AlNbO4 (space group No. 216) / HSE06 / lowest ω_opt(Γ) (< 0 if imaginary) 56.01 cm-1
β-MoGe2 (space group No. 139), -1.6% strain applied along the [001] axis / PBEsol / lowest ω_opt(Γ) (< 0 if imaginary) 194.1 cm-1
BaCaOSe (space group No. 186) / LDA / lowest ω_opt(Γ) (< 0 if imaginary) 50.44 cm-1
Cr8Al3B (space group No. 89) / MACE-MPA-0 (machine-learned potential) / lowest ω_opt(Γ) (< 0 if imaginary) 77.53 cm-1
LaRuZnB2 (space group No. 119) / PBEsol / lowest ω_opt(Γ) (< 0 if imaginary) 99.95 cm-1 / e-ph resistivity at 300 K (I ∥ ab) 32.95 μΩ·cm / phonon-limited electrical resistivity ρc at 300 K 54.26 μΩ·cm / total EPC strength λ 0.664 / electronic mean free path at T = 300 K 2.947 nm
In3BN3P (space group P3m1), +2% biaxial strain in the (11-20) plane, other dimensions held / r2SCAN / lowest ω_opt(Γ) (< 0 if imaginary) 61.68 cm-1
MgLa2GeO6 (space group C2/m) / PBEsol / lowest ω_opt(Γ) (< 0 if imaginary) 75.37 cm-1 / direction-averaged optical dielectric constant 4.779 / zero-frequency electronic refractive index (directional average) 2.186
BaZnGe (space group No. 194) / r2SCAN / lowest ω_opt(Γ) (< 0 if imaginary) 65.60 cm-1
B4P3N (space group No. 44) / rVV10 / lowest ω_opt(Γ) (< 0 if imaginary) 16.41 cm-1
TaPt5 (space group No. 65) / r2SCAN / lowest ω_opt(Γ) (< 0 if imaginary) 91.59 cm-1
BaCdO2 (space group No. 152) / PBEsol / lowest ω_opt(Γ) (< 0 if imaginary) 23.54 cm-1 / direction-averaged optical dielectric constant 4.552 / zero-frequency electronic refractive index (directional average) 2.134 / birefringence Δn (ne − no) -0.006
ScOBr (space group No. 74) / rVV10 / lowest ω_opt(Γ) (< 0 if imaginary) 42.27 cm-1